Computed values

| Compound | Space group | Theory | Result | measured |
|---|---|---|---|---|
| MoSe₄W | P-6m2 | r²SCAN+D4, averaged at 300 K | avg. mh* 0.93 mₑ | - |
| GaSeCl | Pnnm | r²SCAN, averaged at 300 K | avg. mh* 2.36 mₑ | - |
| Cs₂I₆Re | Fm-3m | r²SCAN+rVV10, averaged at 300 K | avg. mh* 1.13 mₑ | - |
| CuI₆LiTe | R3 | r²SCAN+rVV10, averaged at 300 K | avg. mh* 2.03 mₑ | - |
| β-silver orthovanadate | - | r²SCAN+rVV10, averaged at 300 K | avg. mh* 1.76 mₑ | - |
| Li2CdGeO4 | I-42m | r²SCAN, averaged at 300 K | avg. mh* 2.35 mₑ | - |
| Si₄CH₃Br | P3 | a calculation of effective masses (r²SCAN on HSE06+D3's structure, without spin-orbit coupling) | avg. mh* 0.70 mₑ; electron effective mass for density of states calculations 3.33 mₑ; effective electron mass mn* in the direction of lowest mass 0.23 mₑ; CB to CB+1 separation ΔE at the CBM k-point 0.80 eV; hole DOS mass 1.71 mₑ; lowest hole effective mass in any crystal direction 0.47 mₑ | - |
| Li₃O₂Rb | C2/m | r²SCAN, averaged at 300 K | avg. mh* 4.29 mₑ | - |
| mercury(II) iodide | P-3m1 | r²SCAN+D4, averaged at 300 K | avg. mh* 0.86 mₑ | HgI2 (phase not stated): hole mass = 1.03 m_e (single crystal, in the basal plane, 1.2 K, cyclotron resonance) |
| SbScSi₂Te₆ | R3 | r²SCAN, averaged at 300 K | avg. mh* 0.66 mₑ | - |
| octalithium stannate | Cm | a calculation of effective masses (r²SCAN on HSE06's structure, without spin-orbit coupling) | avg. mh* 4.20 mₑ; electron effective mass for density of states calculations 0.62 mₑ; effective electron mass mn* in the direction of lowest mass 0.59 mₑ; maximum directional electron effective mass 0.66 mₑ; CB to CB+1 separation ΔE at the CBM k-point 3.88 eV; hole DOS mass 5.89 mₑ | - |
| anatase-type zirconium oxide | I4₁/amd | r²SCAN, averaged at 300 K | avg. mh* 2.18 mₑ | - |
| HfGeO4 | I41/amd | a calculation of effective masses (r²SCAN on HSE06's structure, without spin-orbit coupling) | avg. mh* 2.63 mₑ; electron effective mass for density of states calculations 0.49 mₑ; effective electron mass mn* in the direction of lowest mass 0.40 mₑ; maximum directional electron effective mass 0.56 mₑ; CB to CB+1 separation ΔE at the CBM k-point 1.41 eV; hole DOS mass 4.25 mₑ | - |
| AsI₂In₃Te₂ | P3m1 | r²SCAN+rVV10, averaged at 300 K | avg. mh* 1.90 mₑ | - |
| LiO₆SbTe | R3 | r²SCAN, averaged at 300 K | avg. mh* 4.13 mₑ | - |
| TlI-type tin(II) sulfide | - | r²SCAN, averaged at 300 K | avg. mh* 0.13 mₑ | SnS (orthorhombic, Pnma): hole mass = 0.95 m_e (density-of-states) |